DFT results

[PBEsol+D3(BJ)] monoclinic CuBSSe (Cc), (0 1 0) surface plane, 10.8 Å thick (remark: doubtful: it includes the strain energy of another functional's geometry): surface energy σ = 0.89 J m-2